{"formula": "Sn3GeSi6", "sg": "R3m", "case": "Al substituting for Sn (site 2 of 3), 1 in 12", "xc": "DFT-HSE06", "substitution energy [eV]": -0.03}
{"formula": "Y4FeGa12", "sg": "Im-3m", "case": "neutral Ga vacancy (5-fold site), 34-atom cell", "xc": "DFT-HSE06", "density of states within about 0.4 eV of the Fermi level [states/eV per atom]": 0.264, "spin polarisation near the Fermi level [%]": -6.39, "largest spin moment on one atom [μB]": 2.922}
{"formula": "SnGe₂Se₂Te", "sg": "Cmc2₁", "case": "(110) surface, 17.1 Å thick", "xc": "DFT (LDA)", "ionization potential [eV]": 4.74}
{"formula": "Ba4CuAu2", "sg": "C2/m", "xc": "DFT-HSE06", "remark": "doubtful: the cell and its end members may not have kept one structure", "energy of mixing from Ba4Au3 and Ba4Cu3 in the C2/m structure [meV/atom]": -5.688}